| Compound | Space group | Case | Theory | Remark | Result |
|---|---|---|---|---|---|
| MoS2Se2Ta | P-6m2 | - | PBE+D3(BJ) | - | volume 19 Å³/atom |
| GaAl3N4 | P3m1 | - | PET-OMat-S+D3(BJ) (machine-learned potential) | - | volume 11 Å³/atom |
| Ta5MoC6 | C2/m | at 20 GPa | PBEsol | - | volume 10 Å³/atom |
| AlLa2O6Sc | P4/mmm | - | vdW-DF | doubtful: it includes the strain energy of another functional's geometry | energy of formation -3.5 eV/atom |